At the rev-vdW-DF2 level, CoI3 [C2/m] (+1.6% uniaxial strain along [010]) shows a mean atomic volume of 30.7 Å³ per atom.
According to PBEsol, Ba4Hf3RuO12 [P4/mmm] (remark: doubtful) has a mean atomic volume of 13.8 Å³ per atom.
At the r2SCAN level, Zn$_2$Pb$_3$S$_5$ [I4/mmm] shows a hole conductivity effective mass (directional harmonic mean) of 0.409 m₀.
According to GW (G0W0 from HSE06), tetragonal Cs₂TaOCl₅ [I4mm] has a calculated lowest direct band-gap energy E$_{dir}$ of 6.179 eV.